First-principles data

Al24 Ga7 N32 Sc1 [Cm] was studied in r²SCANh, where its total magnetic moment per atom equals 0.00 μB per atom.
Ba1 K1 Mg2 Si2 [P4mm] was studied in r2SCAN, where its total magnetic moment per atom equals 0.00 μB per atom.
Within HSE06, I1 Pr1 Te1 [Pmmn] (remark: 4f moments left out) is found to have a total magnetic moment per atom of 0.00 μB per atom.
Within r2SCAN, As1 Er1 Te1 [Pnma] (remark: 4f moments left out) is found to have a total magnetic moment per atom of 0.00 μB per atom.